First-principles data

- rhombohedral Zn3TeO6 in R3, -2.4% (0001) biaxial strain: PBEsol lattice constant a 5.079 Å, lattice constant c 14.11 Å, density 6.633 g/cm³, mean distance to the nearest neighbour 1.954 Å, shortest distance from Te to its first shell of neighbours 1.928 Å, longest distance from Te to its first shell of neighbours 1.957 Å